Calculated properties

compound & space group & system & functional & remark & result \\
\hline
3C-SiC & F-43m & Al on C's site, with the pure elements as reservoirs & hybrid DFT (HSE06) & not checked against measurements & defect formation energy ΔH$_D$,q (q = 0, E$_F$ = E$_V$) 7.69 eV; defect formation energy ΔH$_D$,q (q = -1, E$_F$ = E$_V$) 9.48 eV \\
CdI2-type hafnium(IV) sulfide & - & $\mathrm{H_{S}}$, under the most favourable growth conditions for the dopant, Δμ_H = -0.71 eV and Δμ_S = -1.85 eV relative to the elemental phases & r²SCAN+rVV10 with HSE06 band edges + a hydrogenic model with r²SCAN's band mass & not checked against measurements & defect formation energy ΔH$_D$,q (q = 0, E$_F$ = E$_V$) 1.99 eV \\
ZB indium monophosphide & - & $\mathrm{Re_{In}}$, under the most favourable growth conditions for the dopant, Δμ_Re = -0.15 eV and Δμ_In = -0.05 eV relative to the elemental phases & r²SCAN+rVV10 with HSE06 band edges & not checked against measurements & defect formation energy ΔH$_D$,q (q = +2, E$_F$ = E$_V$) 1.73 eV; defect formation energy ΔH$_D$,q (q = +1, E$_F$ = E$_V$) 1.95 eV; defect formation energy ΔH$_D$,q (q = 0, E$_F$ = E$_V$) 2.50 eV; defect formation energy ΔH$_D$,q (q = -1, E$_F$ = E$_V$) 4.14 eV; defect formation energy ΔH$_D$,q (q = -2, E$_F$ = E$_V$) 6.03 eV; defect formation energy at mid-gap 2.50 eV \\
2H-WSe2 & P63/mmc & interstitial Ru, with the pure elements as reservoirs & hybrid DFT (HSE06) & a lower state may be missing; a hybrid suits this metal reservoir poorly; not checked against measurements & defect formation energy ΔH$_D$,q (q = -2, E$_F$ = E$_V$) 5.88 eV \\
α-SnO & P4/nmm & interstitial Ag, in the growth that favours it most, with chemical potentials relative to the elements of 0 eV for Ag & r²SCAN+rVV10 with HSE06 band edges + a hydrogenic model with r²SCAN's band mass & an unsure finite-size correction; a lower state may be missing; not checked against measurements & defect formation energy ΔH$_D$,q (q = 0, E$_F$ = E$_V$) 2.36 eV \\
α-quartz silicon(IV) oxide & P3$_2$21 & $\mathrm{Y_{Si}}$, under the most favourable growth conditions for the dopant, Δμ_Y = -8.58 eV and Δμ_Si = -6.86 eV relative to the elemental phases & r²SCAN with HSE06 band edges & not converged with the cell's size; not checked against measurements & defect formation energy ΔH$_D$,q (q = +1, E$_F$ = E$_V$) 3.18 eV; defect formation energy ΔH$_D$,q (q = -1, E$_F$ = E$_V$) 6.49 eV; defect formation energy at mid-gap 2.59 eV \\
wurtzite beryllium monoxide & P6$_3$mc & $\mathrm{Mo_{i}}$, atoms exchanged with reservoirs of the pure elements & hybrid DFT (HSE06) & a lower state may be missing; the guest may have taken a host atom's site; a hybrid suits this metal reservoir poorly; not checked against measurements & defect formation energy ΔH$_D$,q (q = +4, E$_F$ = E$_V$) -2.01 eV \\
monoclinic HfO2 & P21/c & interstitial Si, in the growth that favours it most, with chemical potentials relative to the elements of 0 eV for Si & r²SCAN with HSE06 band edges & a lower state may be missing; an unsure finite-size correction; not checked against measurements & defect formation energy ΔH$_D$,q (q = +4, E$_F$ = E$_V$) -9.97 eV; defect formation energy ΔH$_D$,q (q = +3, E$_F$ = E$_V$) -6.11 eV; defect formation energy at mid-gap 1.40 eV \\
α-aluminum trifluoride & R$\bar{3}$c & $\mathrm{Sb_{Al}}$, under the most favourable growth conditions for the dopant, Δμ_Sb = 0 eV and Δμ_Al = -5.56 eV relative to the elemental phases & r²SCAN with HSE06 band edges & not checked against measurements & defect formation energy ΔH$_D$,q (q = +1, E$_F$ = E$_V$) -1.96 eV; defect formation energy ΔH$_D$,q (q = 0, E$_F$ = E$_V$) 2.21 eV; defect formation energy ΔH$_D$,q (q = -1, E$_F$ = E$_V$) 11.41 eV; defect formation energy ΔH$_D$,q (q = -2, E$_F$ = E$_V$) 20.57 eV; defect formation energy at mid-gap 2.21 eV \\
CuAu-ordered Ga$_{0.5}$Al$_{0.5}$As & P$\bar{4}$m2 & $\mathrm{W_{Ga}}$, atomically ordered alloy, growth limit most favourable to defect formation, tungsten and gallium chemical potentials of 0 and -0.75 eV, respectively, measured from the elements & r²SCAN with HSE06 band edges & not checked against measurements & defect formation energy ΔH$_D$,q (q = +3, E$_F$ = E$_V$) 2.52 eV; defect formation energy ΔH$_D$,q (q = +2, E$_F$ = E$_V$) 2.03 eV; defect formation energy ΔH$_D$,q (q = +1, E$_F$ = E$_V$) 1.84 eV; defect formation energy ΔH$_D$,q (q = 0, E$_F$ = E$_V$) 2.98 eV; defect formation energy ΔH$_D$,q (q = -1, E$_F$ = E$_V$) 4.71 eV; defect formation energy at mid-gap 2.77 eV \\
C40 moly disilicide & - & $\mathrm{Te_{Si}}$, under the most favourable growth conditions for the dopant, Δμ_Te = -0.28 eV and Δμ_Si = -0.49 eV relative to the elemental phases & r²SCAN with HSE06 band edges & an unsure finite-size correction; not checked against measurements & defect formation energy ΔH$_D$,q (q = +2, E$_F$ = E$_V$) 3.65 eV; defect formation energy at mid-gap 4.18 eV \\
quartz-type germanium oxide & - & $\mathrm{Y_{Ge}}$, under the most favourable growth conditions for the dopant, Δμ_Y = -8.78 eV and Δμ_Ge = -3.08 eV relative to the elemental phases & r²SCAN with HSE06 band edges + a polaron self-interaction correction & not converged with the cell's size; not checked against measurements & defect formation energy ΔH$_D$,q (q = 0, E$_F$ = E$_V$) 3.72 eV \\
trigonal yttrium oxide fluoride & - & $\mathrm{W_{Y}}$, under the most favourable growth conditions for the dopant, Δμ_W = 0 eV and Δμ_Y = -4.87 eV relative to the elemental phases & r²SCAN with HSE06 band edges & the defect may not keep this charge in a larger cell; an unsure finite-size correction; not checked against measurements & defect formation energy ΔH$_D$,q (q = -5, E$_F$ = E$_V$) 33.99 eV \\
rutile tin(IV) oxide & P4$_2$/mnm & $\mathrm{Hf_{Sn}}$, under the most favourable growth conditions for the dopant, Δμ_Hf = -5.8 eV and Δμ_Sn = 0 eV relative to the elemental phases & r²SCAN with HSE06 band edges & not checked against measurements & defect formation energy ΔH$_D$,q (q = 0, E$_F$ = E$_V$) 0.33 eV; defect formation energy at mid-gap 0.33 eV \\
ordered Hf$_{0.5}$Zr$_{0.5}$O$_2$ & Cmmm & $\mathrm{Na_{Zr}}$, under the most favourable growth conditions for the dopant, Δμ_Na = -2.29 eV and Δμ_Zr = -9.04 eV relative to the elemental phases & r²SCAN with HSE06 band edges + a polaron self-interaction correction & the host itself is unstable; the chemical potentials are unsure; not checked against measurements & defect formation energy ΔH$_D$,q (q = -2, E$_F$ = E$_V$) 7.30 eV \\
ordered Sc$_{0.125}$Al$_{0.875}$N & Cm & $\mathrm{Ti_{Al}}$, ordered alloy, lattice site 2a, coordination shell N ×4 at avg. 1.91 Å, best-case growth for forming this defect, Δμ(Ti) = -1.01 eV, Δμ(Al) = -0.31 eV w.r.t. the pure elements & r²SCAN with HSE06 band edges & the host itself is unstable; the chemical potentials are unsure; an unsure finite-size correction; not checked against measurements & defect formation energy ΔH$_D$,q (q = -3, E$_F$ = E$_V$) 17.64 eV \\
WO$_3$ (tungstic oxide) & P2$_1$/c & $\mathrm{Mg_{i}}$, under the most favourable growth conditions for the dopant, Δμ_Mg = -4.37 eV relative to the elemental phase & r²SCAN with HSE06 band edges & a lower state may be missing; not checked against measurements & defect formation energy ΔH$_D$,q (q = +2, E$_F$ = E$_V$) -4.62 eV; defect formation energy at mid-gap -1.51 eV \\
wurtzite CdSe & P63mc & C on Cd's site, in the growth that favours it most, with chemical potentials relative to the elements of 0 eV for C and -1.45 eV for Cd & r²SCAN+rVV10 with HSE06 band edges & not checked against measurements & defect formation energy ΔH$_D$,q (q = +2, E$_F$ = E$_V$) 3.19 eV; defect formation energy at mid-gap 4.78 eV \\
rutile magnesium difluoride & - & $\mathrm{H_{i}}$, under the most favourable growth conditions for the dopant, Δμ_H = -0.71 eV relative to the elemental phase & r²SCAN with HSE06 band edges & not checked against measurements & defect formation energy ΔH$_D$,q (q = +1, E$_F$ = E$_V$) -2.91 eV; defect formation energy ΔH$_D$,q (q = 0, E$_F$ = E$_V$) 3.79 eV; defect formation energy ΔH$_D$,q (q = -1, E$_F$ = E$_V$) 10.45 eV; defect formation energy at mid-gap 1.82 eV \\
2H-molybdenum(IV) selenide & P6$_3$/mmc & $\mathrm{B_{Mo}}$, under the most favourable growth conditions for the dopant, Δμ_B = -0.44 eV and Δμ_Mo = -2.2 eV relative to the elemental phases & r²SCAN+rVV10 with HSE06 band edges & not checked against measurements & defect formation energy ΔH$_D$,q (q = -2, E$_F$ = E$_V$) 4.91 eV; defect formation energy ΔH$_D$,q (q = -3, E$_F$ = E$_V$) 6.34 eV \\
α-germanium(II) selenide & - & $\mathrm{N_{i}}$, under the most favourable growth conditions for the dopant, Δμ_N = -1.03 eV relative to the elemental phase & r²SCAN+rVV10 with HSE06 band edges & a lower state may be missing; not checked against measurements & defect formation energy ΔH$_D$,q (q = +1, E$_F$ = E$_V$) 3.31 eV; defect formation energy ΔH$_D$,q (q = -1, E$_F$ = E$_V$) 3.62 eV; defect formation energy ΔH$_D$,q (q = -2, E$_F$ = E$_V$) 4.88 eV; defect formation energy ΔH$_D$,q (q = -3, E$_F$ = E$_V$) 5.95 eV; defect formation energy at mid-gap 2.94 eV \\
ordered In$_{0.125}$Al$_{0.875}$N & Cm & $\mathrm{Ge_{In}}$, ordered alloy, Δμ_Ge = -0.1 eV and Δμ_In = 0 eV relative to the elemental phases & r²SCAN with HSE06 band edges & not checked against measurements & defect formation energy ΔH$_D$,q (q = +1, E$_F$ = E$_V$) -3.46 eV; defect formation energy ΔH$_D$,q (q = -1, E$_F$ = E$_V$) 5.96 eV; defect formation energy at mid-gap -1.20 eV \\
monoclinic arsenic(III) telluride & - & $\mathrm{Zr_{As}}$, Wyckoff position 4i, 6-fold coordinated by Te at 2.87 Å on average, chemical potentials chosen to minimize the formation energy, μ_Zr = -3.41 eV and μ_As = 0 eV referenced to the elements & r²SCAN+rVV10 with HSE06 band edges & not checked against measurements & defect formation energy ΔH$_D$,q (q = +1, E$_F$ = E$_V$) 0.35 eV; defect formation energy at mid-gap 0.73 eV \\
anatase (titanium(IV) oxide) & - & $\mathrm{Bi_{Ti}}$, under the most favourable growth conditions for the dopant, Δμ_Bi = -1.79 eV and Δμ_Ti = -7.8 eV relative to the elemental phases & r²SCAN with HSE06 band edges & not checked against measurements & defect formation energy ΔH$_D$,q (q = +1, E$_F$ = E$_V$) -0.23 eV; defect formation energy ΔH$_D$,q (q = 0, E$_F$ = E$_V$) 2.39 eV; defect formation energy ΔH$_D$,q (q = -1, E$_F$ = E$_V$) 4.68 eV; defect formation energy at mid-gap 1.58 eV \\